At the r2SCAN level, GaTlIr2Fe2Hf2 (space group P-4m2) shows a reflectance at 589 nm of 53.36 %, a refractive index at 589 nm of 4.371, an extinction coefficient at 589 nm of 2.939, a refractive index at 193 nm of 1.828 and an extinction coefficient at 193 nm of 2.385.
According to LDA, Ga2HgCoSr (space group P4/mmm) has a reflectance at 589 nm of 54.35 %, a refractive index at 589 nm of 4.229, an extinction coefficient at 589 nm of 3.117, a refractive index at 193 nm of 0.974 and an extinction coefficient at 193 nm of 1.883.